monoclinic (P21/c) HfO2 with In on 6.25% of the cation sites and Ta on 6.25% of the cation sites, stress-free, one quasi-random Hf28In2Ta2O64 cell | r²SCAN+rVV10 | mean Z* of In 3.66 e | mean Z* of Hf 5.15 e | mean Z* of Ta 6.21 e | mean Z* of O -2.56 e
RhAl intermetallic (space group Pm-3m), Rh vacancy (V_Rh) | r²SCAN + transition-state theory with r²SCAN vibrations (remark: this method missed its lab check on diffusion in compounds) | base-10 logarithm of the defect diffusivity in cm²/s at 300 °C -31.6
the reaction MoO2F2* + B* → MoO2F* + BF* on Mo(110) precovered with 23.2 B per nm², 1.12 nm² cell | r²SCAN+rVV10//rev-vdW-DF2 (remark: the same calculation in rev-vdW-DF2 missed its lab check on clean surfaces' barriers; it binds differently on the clean surface) | ΔΔE_TS (covered − clean, each vs. gas phase) 3.33 eV
the gas-phase reaction MoF3(OH)2 → MoF3(OH) + OH | a collision-limit estimate on ωB97M-V//PBE0-D3(BJ) (remark: not checked against measurements) | upper-limit estimate of log10(k∞ / s⁻¹) at T = 200 °C -17.6 | upper-limit estimate of log10(k∞ / s⁻¹) at T = 300 °C -11.2 | upper-limit estimate of log10(k∞ / s⁻¹) at T = 400 °C -6.8
gas-phase dissociation TeMe(SMe) → TeMe + SMe | PBE0-D3(BJ)//ωB97X-D3(BJ) (remark: not checked against measurements) | bond dissociation energy D_0 2.16 eV
gas-phase dissociative ionization e⁻ + PMe2(SMe) → PMe(SMe) + CH3⁺ + 2 e⁻ | CCSD(T)//ωB97X-D3(BJ) (remark: not checked against measurements) | thermochemical reaction threshold ΔE(0 K) 12.69 eV
Al₂O₃(0001) (α phase, clean surface), Cl atom (bonded to Al of the surface) of reacted SiH3Cl (split into SiH3 (on O) and Cl (on Al)), at a coverage of 0.73/nm² | r²SCAN+rVV10 (remark: other products may be lower) | r(Cl_ads–Al_surf) 2.14 Å | height above the topmost non-hydrogen atom of the adsorbate-free surface 2.6 Å
HfBr4 adsorbed on hydroxylated monoclinic ZrO2(-111), with 4.5 bridging OH per nm², coverage 0.75 per nm², intact | rev-vdW-DF2//r²SCAN+rVV10 (remark: not checked against measurements; a bond of the surface opens) | electronic adsorption energy ΔE_ads, exothermic negative -2.86 eV
baddeleyite-type HfO₂, Hf-site Al (Al_Hf), q = -1, defect density 1×10²⁰ cm⁻³, RTA at 300 K, without phonon-carrier scattering | PBEsol (partly with r²SCAN force constants) + T-matrix and Boltzmann transport (remark: the same calculation in r2SCAN missed its lab check on dopants that give free carriers; the defect's scattering is probably a little low; the host's anharmonic force constants fit less well than usual) | 50% accumulation frequency of the lattice thermal conductivity 2.1 THz | phonon mean free path at 50% cumulative thermal conductivity 40 nm
amorphous indium gallium zinc oxide with an atomic ratio of In:Ga:Zn = 1:3:2, O atom (bonded to 1 In, 1 Ga and 2 Zn; 3.68 Å from the defect) at interstitial H (charge +1; as a hydroxyl; nearest metals Zn at 2.5 Å, In at 2.7 Å, Zn at 2.8 Å, Ga at 3.0 Å and Zn at 3.0 Å) | r2SCAN (remark: not checked against measurements; a learned potential made the glass; without the cell's charged background, about 0.2 eV higher per unit of positive charge; with the core hole its sign may differ) | initial-state O 1s core-level binding energy shift relative to the O average in the defect-free film 0.36 eV | initial-state O 1s core-level shift (CLS) from the same atom's binding energy in the pristine structure 0.09 eV
α-cristobalite SiO2(101) with 4.9 single silanols per nm², reaction Mg-O-H* + Hf(NMe2)4 → Mg-O-Hf(NMe2)3* + HNMe2 (next cycle's ligand exchange; following O-H* + MgCp2 → O-Mg(C5H5)* + CpH and then O-Mg(C5H5)* + H2O → O-Mg(OH)* + CpH; the grafted Mg is bonded to two O and one OH of the surface), 1.63 nm² cell | r²SCAN+rVV10 (remark: the reference surface relaxed to a lower form) | length of the newly formed Hf-O bond in the product 1.89 Å
cubic BP, B-site W (W_B), 1 × 10^20 defects per cm^3, each with charge +1 and 2 unpaired electrons, no phonon scattering by free carriers | PBEsol (partly with r²SCAN force constants) + T-matrix and Boltzmann transport (remark: the same calculation in r2SCAN missed its lab check on dopants that give free carriers; leaves out scattering by the defect's spin or reorientation; from a small supercell, whose images affect the defect strongly) | average inverse relaxation time for phonon-defect scattering at 1.5 THz 3.2 ns⁻¹ | average inverse relaxation time for phonon-defect scattering at 2 THz 38 ns⁻¹ | average inverse relaxation time for phonon-defect scattering at 3 THz 110 ns⁻¹ | average inverse relaxation time for phonon-defect scattering at 4 THz 41 ns⁻¹ | average inverse relaxation time for phonon-defect scattering at 6 THz 160 ns⁻¹ | average inverse relaxation time for phonon-defect scattering at 8 THz 160 ns⁻¹
amorphous Ga2O3, O atom (neighbours Ga at 1.89 Å (which has 5 O), Ga at 1.89 Å (4 O), Ga at 1.94 Å (4 O); 2.77 Å from the defect) at an O vacancy (charge +1; the missing O was bonded to 3 Ga; nearest metals Ga at 1.7 Å, Ga at 2.1 Å, Ga at 2.4 Å, Ga at 2.6 Å and Ga at 3.3 Å) | HSE06 on r²SCAN geometries (remark: a learned potential made the glass; this form is never the stable one in HSE06) | l = 0 component of the spin population in the atom's PAW augmentation sphere 0.008 electrons | on-site p spin magnetisation within the PAW radius 0.049 electrons
SiHF₃* → SiF₃* + H* on Rh(111) | r²SCAN+rVV10//rev-vdW-DF2 (remark: the same calculation in rev-vdW-DF2 missed its lab check; it probably has a faster way to split; no saddle was found on the path; the slab's lower magnetic state isn't used) | E_max(proposed path) − E(adsorbed reactant) 0.05 eV | energy of the highest point on the proposed path relative to the gas-phase reactant -0.29 eV
gaseous SiHF⁺, doublet, cation of: fluorosilylene | ωB97X-D3(BJ) | energy of zero-point vibrations 0.231 eV
gas-phase dissociation n-C4H10 → nBu + H, parent molecule: butane | PBE0-D3(BJ)//ωB97X-D3(BJ) (remark: not checked against measurements) | bond dissociation energy D_0 4.13 eV